The band of the antisymmetric Mo-Cl stretch of Cl bonded to Mo (mixed with the skeletal bend at Mo bonded to two Cl, N and two O; one mode per cell) at the reacting site after the step O-MoOCl3* + NH3 → O-MoOCl2(NH2)* + HCl (earlier: MoOCl4 binds at O-H and loses Cl as HCl) on α-cristobalite SiO2(101) with 4.9 single silanols per nm² (1.6 nm² cell) was studied in rev-vdW-DF2 (remark: the product may have lower forms), where its average length of the stretching bonds equals 2.398 Å.